Simulation summary

compound	symmetry	case	observed	functional	result
1T-ZrS2	P-3m1	-	-	DFT-r2SCAN	volume 24 Å³/atom
Li<sub>2</sub>NiSiO<sub>4</sub>	Pmn2<sub>1</sub>, No. 31	-	-	r²SCAN+U, with HSE06's ε∞	highest zone-centre phonon wavenumber with the longitudinal-optical (LO) correction 1013 cm^-1
CaAg2SnS4	I-42m	-	-	G₀W₀@r²SCAN	p-type Fermi surface complexity factor N<sub>v</sub>*K* from G0W0 2.5; minimum directional hole effective mass (G₀W₀) 0.95 m₀; m<sub>h</sub>* (G0W0, heaviest direction) 1.14 m₀; assured Fermi surface complexity factor for holes from G0W0 1.0; assured hole density-of-states effective mass (G0W0) 1.17 m₀
ZnBe<sub>3</sub>Te<sub>4</sub>	P-43m, No. 215	-	-	r²SCAN+rVV10	volume 24 Å³/atom
Sc2Hf3Ge4	P21/c	-	-	DFT-r2SCAN	density 8.82 g cm⁻³; decomposition energy (negative if stable) -4 meV per atom; cohesive energy per atom 5.57 eV/atom; DOS at the Fermi level 0.57 per eV per atom
ScTiGe<sub>4</sub>	Amm2, No. 38	-	-	DFT-r2SCAN	density 6.17 g cm⁻³; decomposition energy (negative if stable) 36 meV per atom; cohesive energy per atom 4.53 eV/atom; DOS at the Fermi level 0.30 per eV per atom
CaF<sub>2</sub>	Pnma, No. 62	-	CaF2 (Fm-3m): electronic permittivity 2.06	DFT-r2SCAN	electronic part of the relative permittivity at the r²SCAN level 2.33
cubic cesium silver indium chloride	-	-	-	DFT-r2SCAN	electronic part of the relative permittivity at the r²SCAN level 3.37
MgIrIn<sub>5</sub> (101) surface	P4/mmm, No. 123	-	-	DFT-r2SCAN	surface formation energy 0.5 J/m²
GaAlN<sub>2</sub>	Pmc2<sub>1</sub>, No. 26	-	-	DFT-r2SCAN	max. principal κ<sub>L</sub> (300 K, BTE, r2SCAN) 157.15 W/m·K; increase in κ<sub>L</sub> from natural abundance to isotopically pure at 300 K in r2SCAN 5.4 %
columbite-type MgV<sub>2</sub>O<sub>6</sub>	Pbcn, No. 60	-	-	AMSET without the carriers' screening of phonons (r²SCAN's bands fitted to HSE06's, with spin-orbit coupling)	Fröhlich scattering fraction for electrons in the impurity-free crystal at 900 K 98 %; AMSET peak σS² along the most favourable axis divided by σS² along the least favourable axis at equal n-type doping and 900 K 4.9; (S²σ)_max along the best-performing axis (n-type, T = 900 K, AMSET) 2.1 μW/(cm K²); electrical conductivity σ calculated with AMSET for 10¹⁹ cm⁻³ electron doping at 900 K 0.00 S/cm; electron mobility at n = 10¹⁹ cm⁻³ and 900 K (AMSET) 0.0 cm2/V·s
KTbS<sub>2</sub>	R-3m, No. 166	-	-	DFT-r2SCAN	modulus of rigidity 31 GPa; Young's modulus of elasticity 76 GPa
Tl<sub>2</sub>Ag<sub>2</sub>GeTe<sub>4</sub>	P2/c, No. 13	-	-	r²SCAN+rVV10	bulk modulus K 34 GPa
Nd<sub>3</sub>N<sub>2</sub>	P-3m1, No. 164	-	-	DFT-r2SCAN	modulus of rigidity 24 GPa; Young's modulus of elasticity 66 GPa
SrThN<sub>2</sub>	R-3m, No. 166	-	-	r²SCANh	formation energy per atom -1.5 eV/atom
Mn<sub>3</sub>CoSi	P2<sub>1</sub>3, No. 198	-	-	DFT-PBEsol	bulk modulus K 206 GPa
Cd<sub>2</sub>Sn<sub>2</sub>SbP<sub>3</sub>	C2, No. 5	-	-	DFT-r2SCAN	lattice contribution to the thermal conductivity along a at 300 K (Boltzmann transport, r2SCAN functional) 8.78 W/m·K; b-axis lattice thermal conductivity at 300 K from the Boltzmann transport equation with r2SCAN 7.84 W/m·K; c-axis phonon thermal conductivity κ<sub>ph</sub> at T = 300 K (Boltzmann transport equation, r²SCAN meta-GGA) 9.46 W/m·K; r2SCAN BTE mean free path Λ<sub>50</sub> at 50% thermal conductivity accumulation at 300 K 265.6 nm; isotopically pure average lattice thermal conductivity at 300 K (r2SCAN, BTE) 9.01 W/m·K; r2SCAN BTE 4ph share of heat-carrying phonon scattering at T = 300 K 15.0 %
Mg<sub>2</sub>HgZn<sub>2</sub>Se<sub>5</sub>	I-4m2, No. 119	-	-	r²SCANh	magnetic moment 0.0 μB per atom
Ra<sub>3</sub>Sc<sub>2</sub>O<sub>5</sub>I<sub>2</sub>	I4/mmm, No. 139	-	-	HSE06+D3	theoretical smallest direct band-gap energy E<sub>g</sub>,dir 4.73 eV; density 7.24 g cm⁻³; decomposition energy (negative if stable) 33 meV per atom
CuAs<sub>3</sub>	I-42d, No. 122	-	-	DFT-r2SCAN	density 5.54 g cm⁻³; cohesive energy per atom 3.08 eV/atom; DOS at the Fermi level 0.068 per eV per atom
K2AlF5	P4/mmm	-	-	DD-RSH-CAM	theoretical DD-RSH-CAM E<sub>g</sub>(min. direct) − E<sub>g</sub>(fundamental) 0.04 eV
Sc4Se3S	Cmmm	pair: S Se	-	PET-MAD, in a cluster expansion on structures that the potential relaxed and DFT didn't	antisite concentration at 1000 K from a cluster expansion fitted to a machine-learned potential 75 %; ordering energy from an MLIP-based cluster expansion 5 meV per atom
Sm<sub>6</sub>Ge<sub>3</sub>Se<sub>14</sub>	P3, No. 143	-	-	r²SCAN+rVV10	volume 25 Å³/atom
PbSc<sub>3</sub>N<sub>2</sub> (10-12) surface	P6<sub>3</sub>/mmc, No. 194	-	-	DFT-r2SCAN	surface formation energy 1.4 J/m²